Crystal  Symmetry  Functional  Conduction-band density-of-states effective mass [m0]  300 K effective density of conduction-band states N$_C$ [cm⁻³]  Energy offset of the second conduction band from the first [eV]  Hole effective mass [m0]  m$_h$* (DOS) [m0]  Effective density of states in the valence band at 300 K [cm⁻³]
monoclinic Ga$_2$InS$_6$Y  C2/c  DFT (r2SCAN)  0.31  4.3e+18  0.49  1.6  2.9  1.2e+20